{"formula": "baddeleyite-type hafnium oxide", "case": "Mg_{Hf}–Ta_{Hf} pair, defect charge -2, electron spin 1/2, point symmetry ~C1", "xc": "r2SCAN on HSE06 geometries", "integrated spin density summed over all Hf sites [electrons]": 0.12, "integrated spin density summed over all Mg sites [electrons]": 0.00, "integrated spin density summed over all O sites [electrons]": 0.26, "integrated spin density summed over all Ta sites [electrons]": 0.63}